First-principles data

compound	space group	case	functional	remark	result
amorphous Ga-Zn oxide (Ga:Zn = 1:1)	-	Ga atom (bonded to 4 O; 2.53 Å from the defect) at interstitial H (charge +1; as a hydroxyl; nearest metals Ga at 2.4 Å, Ga at 2.5 Å, Ga at 2.6 Å, Zn at 2.9 Å and Zn at 3.1 Å)	DFT (r2SCAN)	not checked against measurements; a learned potential made the glass; includes a lasting rearrangement of the glass; without the cell's charged background, about 0.2 eV higher per unit of positive charge; with the core hole its sign may differ	initial-state Ga 1s binding-energy shift (relative to its element's mean in the defect-free film) 0.33 eV; initial-state Ga 1s binding-energy shift (relative to the same atom without the defect) 0.10 eV
amorphous InGaZnO_x (In/Ga/Zn molar ratio 2/1/3)	-	In atom (bonded to 6 O at 2.03 to 2.45 Å), defect-free quenched configuration #4	LAK on r2SCAN geometries	such values missed their lab check, which had only other elements; a learned potential made the glass	quadrupole coupling C_Q of ¹¹⁵In -331 MHz
HfSiO4	I41/amd	N on O's site	hybrid DFT (HSE06)	an unsure finite-size correction; the carriers may be the host's own; a charge may not be stable; the host's gap may be too narrow; not checked against measurements	transition level above valence band (+5/+4) 0.34 eV; transition level below conduction band (+5/+4) 6.90 eV
CdF2(111) surface	-	reaction CdH* + F* → Cd vacancy + CdHF(g) at a top Cd atom (originally bonded to 7 F), in-plane supercell area: 1.50 nm2	ωB97M-V//r2SCAN+rVV10	not checked against measurements; a state may be metastable	desorption energy of the etch product 3.17 eV